Simulation summary

crystal & space group & case & method & remark & result & experiment \\
\hline
(010)-oriented orthorhombic TiPdSi$_{2}$ surface & Pmn2$_{1}$, #31 & 5.7 Å film & PBE+rVV10L & doubtful & average DOS within approximately ±0.2 eV of the Fermi level 0.550 states/eV per atom & - \\
(010)-oriented monoclinic ordered NiGe$_{0.5}$Si$_{0.5}$ surface & P2$_{1}$/m, #11 & 5.1 Å film & optB86b-vdW & doubtful: it includes the strain energy of another functional's geometry & surface formation energy 1.83 J m-2 & - \\
MgSnN2 & R3m & C substituting for N (next to 3 Mg and 1 Sn), 1 in 14 & r2SCAN & - & lattice parameter along the a axis 3.414 Å; lattice parameter c 16.91 Å; ⟨d$_{NN}$⟩ (dopant site, 4-fold coordination) 2.147 Å; atomic volume change ΔΩ/Ω$_{0}$ 1.174 % & - \\
Hf3Ti3Mo2N4 & C2 & - & r2SCAN & - & average DOS within approximately ±0.4 eV of the Fermi level 0.542 states/eV per atom; excess enthalpy over a mechanical mixture of Imm2 Ti$_{3}$MoN$_{2}$ and Imm2 Hf$_{3}$MoN$_{2}$ 8.202 meV/atom & - \\
gallium arsenide & - & - & PBEsol & - & longitudinal wave speed c$_{L}$ in a polycrystal 4.889 km/s; shear sound speed (polycrystalline) 2.853 km/s; Debye temperature (elastic) 332.6 K & longitudinal speed of sound 5.24 km/s, transverse speed of sound 3.35 km/s (single crystal, 300 K, piezoelectrically active shear mode), Debye temperature 344 K (zincblende, 300 K) \\
(010)-oriented monoclinic Al$_{5}$InP$_{3}$As$_{3}$ surface & Cm, #8 & 12.0 Å film & PBEsol & - & electron affinity (EA) 4.42 eV & - \\
cubic Li$_{2}$IrGa & F$\bar{4}$3m, #216 & substitutional Zn on the Ga site, 1 in 8 & r2SCAN & - & average DOS within approximately ±0.4 eV of the Fermi level 0.267 states/eV per atom & - \\
InAlPAs & P3m1 & (11-20) surface, 6.1 Å film & HSE06 & - & electron affinity (EA) 4.17 eV & - \\
(11$\bar{2}$0)-oriented wurtzite indium antimonide surface & - & 9.2 Å film & r2SCAN & - & electron affinity (EA) 3.70 eV & InSb (F-43m): electron affinity 4.59 eV (300 K) \\
(010)-oriented monoclinic ordered In$_{0.25}$Ga$_{0.25}$Al$_{0.5}$Sb surface & Cm, #8 & 11.0 Å film & r2SCAN & - & surface formation energy 0.56 J m-2 & - \\
HfS2 & - & sheet & PBEsol & - & IP 6.41 eV & - \\
(010)-oriented orthorhombic calcium orthostannate surface & Pbam, #55 & 4.8 Å film & PBEsol & - & surface formation energy 1.35 J m-2 & - \\